- low-density non-crystalline InGaZnO4 (mass density 4.75 g/cm³), Zn atom (bonded to 4 O at 1.91 to 2.11 Å), non-defective cell, melt-quench realization 2: HSE06 on r2SCAN geometries (remark: such values missed their lab check; a learned potential made the glass) C_Q(⁶⁷Zn) 35.2 MHz